DFT results

| formula | space group | case | method | remark | result |
|---|---|---|---|---|---|
| amorphous In-Zn oxide (In:Zn = 1:5) | - | Zn atom (bonded to 4 O; 3.82 Å from the defect) at an O vacancy (charge +2; the missing O was bonded to 2 In and 2 Zn; nearest metals In at 2.4 Å, In at 2.5 Å, Zn at 2.6 Å, Zn at 2.6 Å and Zn at 3.4 Å) | DFT-r2SCAN | such values missed their lab check; a learned potential made the glass | C_Q (e²qQ/h) of ⁶⁷Zn 12.0 MHz; η_Q 0.28 |
| an O vacancy with added NH near the interface of amorphous Al2O3 on amorphous SiO2 | - | 1.2 Å into the amorphous Al2O3 from interface 1 | DFT-r2SCAN | one site in one model; the passivant doesn't stay bonded at the defect; not checked against measurements | E_B vs. free NH radical, positive if bound, constant charge +1 4.74 eV |
| a single Zr adatom on W(211) | - | - | transition-state theory on PBEsol | the same calculation in r2SCAN+rVV10 missed its lab check on barriers | single-path hopping rate in the second most favorable direction at 25 °C 2.1e-36 s⁻¹; single-path hopping rate in the second most favorable direction at 100 °C 1.1e-26 s⁻¹; single-path hopping rate in the second most favorable direction at 250 °C 1.3e-15 s⁻¹; single-path hopping rate in the second most favorable direction at 400 °C 1.7e-09 s⁻¹ |
| a-Al₂O₃ on a-InGaZnO₄ | - | Zn atom (bonded to 4 O at 1.87 to 2.16 Å; 2.3 Å from the defect's centre; 0.8 Å into the amorphous InGaZnO4 from the interface) at an O vacancy (charge +2; 0.2 Å into the amorphous InGaZnO4 from the interface) in a stack | HSE06 ΔSCF | atoms' shifts narrowly missed their lab check; one small model of the interface; includes a wider rearrangement of the stack | ΔE_B(Zn 2p) relative to the same atom in the defect-free system 0.90 eV |
| interstitial H in amorphous In-Ti oxide (In:Ti = 5:1) | - | mean over sites | HSE06 (relaxed in HSE06) | a learned potential made the glass; not checked against measurements; in r2SCAN it would probably ionise first at some sites | minimum single-hop migration barrier of H among metal sites, q = -1 0.67 eV |
| amorphous SiO2 on β-Ga2O3(001) | - | O atom (bonded to 1 Si at 1.65 Å and 2 Ga at 1.96 to 2.11 Å; 0.1 Å into the amorphous SiO2 from the interface) in a stack | HSE06 ΔSCF | atoms' shifts narrowly missed their lab check; one small model of the interface; includes this model's interface dipole | O 1s core-electron binding energy (CEBE) minus its mean inside the β-Ga₂O₃ 0.76 eV |
| PtAl2 | Fm-3m | Cd on Al's site, rich limits set by the pure elements or spontaneous vacancies, ignoring other compounds | PBEsol on r2SCAN geometries | not checked against measurements | heat of solution of bulk cadmium at the Pt-rich limit -0.04 eV; heat of solution of bulk cadmium at the Al-rich limit 1.26 eV |
| clean Si(111)(2×2), adatom–rest-atom model | - | surface Si atom (bonded to 3 Si, and to S of the adsorbate; 0.2 Å above the adsorbate-free surface's top heavy atom) beside reacted H2S (split into SH (on Si) and H (on Si)), surface coverage 0.65 nm⁻² | r2SCAN on r2SCAN+rVV10 geometries | the real surface's full reconstruction is left out; other products may be lower | ground-state Bader charge of Si 0.70 e; atoms-in-molecules (AIM) charge on Si with the core vacancy present and its charge counted -0.40 e |
| hexagonal MoSi₂(101̄1), Si termination, with Cl in a subsurface interstitial site | - | Cl: 1.4 at./nm², strongest-binding site ≤ 2.15 Å deep | rev-vdW-DF2 | this method missed its lab check on pure metals; metastable, as a structure with a displaced host atom lies over 1 eV lower | energy change on inserting one Cl atom into the solid from gaseous HCl with evolution of ½ H₂ gas (negative if energy is released) 6.08 eV; E_rel with respect to Cl_ads 7.38 eV |
| α-cristobalite SiO₂(101) with a single-silanol density of 4.9 nm⁻² | - | band of the Al-O stretch of OH bonded to Al (mixed with the Si-O stretch of OH bonded to Al and Si; one mode per cell) at the reacting site after the step Al-O-H* + Hf(NMe2)4 → Al-O-Hf(NMe2)3* + HNMe2 (earlier: AlMe3 monomer binds at O-H and loses Me as CH4, then H2O replaces the grafted group's Me with OH, releasing CH4 (twice)), supercell cross-section 1.6 nm² | r2SCAN+rVV10 | the product may have lower forms | avg. bond length (stretching bonds) 1.729 Å; longitudinal interatomic force constant (Cartesian IFC) of the bond 19.5 eV/Å²; participation of the named motion in the band 37 % |
| hydroxylated hexagonal La₂O₃(0001) with a surface OH concentration of 10.0 × 10¹⁴ cm⁻² | - | C atom (in C9H24N3Zr; bonded to 3 H and C; one of 3 alike) of the adsorbed product of the step O-H* + Zr(NEtMe)4 → O-Zr(NEtMe)3* + HNEtMe, surface coverage 0.83 nm⁻² | PBEsol ΔSCF on r2SCAN+rVV10 geometries | not checked against measurements; one of several forms of this termination; the surface is metastable, as it has a lower form; the product may have lower forms; a little less sure, as it converged slowly | shift in C 1s core-electron binding energy from that of C bonded to 3 H and C in gas-phase Zr(NEtMe)4 -1.29 eV |
| wurtzite aluminium nitride | - | aluminum-site gallium next to aluminum-site titanium (Ga_Al–Ti_Al), charge 0, spin 1/2, about C1 symmetry, nucleus: Ti with 4 N at 1.96 to 2.05 Å, part of the defect and with the most spin | DFT-HSE06 | transition-metal guests' couplings missed their lab check; much of the isotropic part may be the PAW potential's error; the orbital term is left out, and may be large | smallest-magnitude principal value of the ⁴⁷Ti hyperfine tensor 10.9 MHz; ⁴⁷Ti principal hyperfine coupling constant (intermediate in magnitude) 33.0 MHz; principal titanium-47 hyperfine parameter of greatest magnitude 66.3 MHz; a_iso^core(⁴⁷Ti) 55.9 MHz |
| copper monoiodide | #216 | under (111)[11̄0] shear, all other stress components relaxed | DFT-r2SCAN | - | volumetric strain at a shear strain of 1.4% 0.0 %; volumetric strain at a shear strain of 3.5% 0.0 %; volumetric strain at a shear strain of 7% -0.1 %; volumetric strain at a shear strain of 10.5% -0.2 %; volumetric strain at a shear strain of 14% -0.4 %; volumetric strain at a shear strain of 17.5% -0.6 % |
| excess Ge atom in non-crystalline Ru₇₀Ta₃₀ | - | initial guess: largest voids, structure relaxed, mean across sites | DFT-r2SCAN | a learned potential made the glass | QTAIM charge of Ge at the equilibrium position -0.21 e; Bader volume of Ge at its equilibrium site 14.1 Å3; local magnetic moment of Ge in the relaxed position 0 μB; separation of the germanium atom from its closest neighbor in the relaxed state 2.43 Å |
| hydroxylated wurtzite ZnO(0001) surface with a bridging OH density of 5.6 nm⁻² | - | reaction O-H* + Ti(OiPr)4 → O-Ti(OiPr)3* + iPrOH (first ligand exchange), periodic surface cell, 1.08 nm² | RPBE//r2SCAN+rVV10 | r2SCAN+rVV10 missed its lab check on barriers; the polar slab has an unscreened field | overall activation energy, largest rise from any state to a later one, with desorption included 0.97 eV |
| magnesium zinc selenide MgZnSe₂ | #115 | zinc-site platinum (Pt_Zn), ordered alloy | DFT-HSE06 | spin-orbit coupling matters here, and is left out; less sure for a partly filled d or f shell; the host's gap may be too narrow | (1+/0) CTL above the VBM 0.68 eV; (1+/0) CTL below the CBM 2.26 eV; (0/1−) CTL above the VBM 1.79 eV; (0/1−) CTL below the CBM 1.15 eV; (1−/2−) CTL above the VBM 2.55 eV; (1−/2−) CTL below the CBM 0.39 eV |